First-principles data

GGA-PBEsol gives a neutral vacant yttrium site (Va_Y) (site 2 of 2) in SnAu2Y2 [P4_2/mnm] (40-atom supercell) (remark: doubtful: this method may have relaxed the cell to another structure than the given one) a mean density of states in a window of roughly ±0.4 eV centred on EF of 0.508 states/eV per atom.
HSE gives a (101) thin film of Ru3TaGe2 (~11 Å thick, indexed on the ordered crystal's axes) a calculated bandgap energy of 0.00 eV.
HSE predicts that a neutral Se vacancy (site 3 of 6) in Ag3In2GaSe6 [C2] (24-atom cell) has a calculated maximum gap around the Fermi energy of 1.456 eV and a calculated electronic gap between occupied and empty levels of 1.456 eV.
SOGGA gives S substituting for F in a sheet of AcFBrI (1 in 9) a M_tot per cell of 1 μB and a maximum spin magnetic moment on a single atom of 0.342 μB.
r²SCAN gives the (11-20) In2VZr3C2 surface [P3m1] (film 8.1 angstroms in thickness) a mean density of states in a window of roughly ±0.2 eV centred on EF of 0.612 states/eV per atom.
AM05 gives ZnNi2Ta [P4/mmm] a mean density of states in a window of roughly ±0.4 eV centred on EF of 0.613 states/eV per atom.
BEEF-vdW gives Mo substituting for Ga in SC16 GaAs [Pa-3] (1 in 16) (remark: doubtful: the moment doesn't fit the electron count, so bands are partly filled on this k-mesh) a calculated electronic gap between occupied and empty levels of 0.000 eV.
GGA-PBEsol predicts that the (010) Al7Ga2W2 surface [C2/m] (film 12.2 angstroms in thickness) has an E_surf of 1.47 J m-2.
r²SCAN+D3(BJ) gives a two-dimensional crystal of Ta2Hf2S3Se5 [Pm] (1 monolayer) an average nearest-neighbour interatomic distance of 2.552 angstrom, a vertical distance between the top and bottom atoms of 3.377 angstrom, a lattice constant a of 3.567 angstrom and a lattice parameter b of 12.37 angstrom.
HSE gives Co7Rh3 [Amm2] a mean density of states in a window of roughly ±0.2 eV centred on EF of 0.311 states/eV per atom, a spin polarisation near the Fermi level of -22.89 % and a maximum spin magnetic moment on a single atom of 2.173 μB.
r²SCAN predicts that the (110) W5V3 surface [P4/mmm] (film 6.5 angstroms in thickness) has an E_surf of 3.43 J m-2.
r²SCAN+D3(BJ) predicts that a neutral In-on-Sc antisite (site 3 of 5) in Sc5In2GaN8 [Cm] (32-atom cell) has a calculated maximum gap around the Fermi energy of 1.885 eV and a calculated electronic gap between occupied and empty levels of 1.885 eV.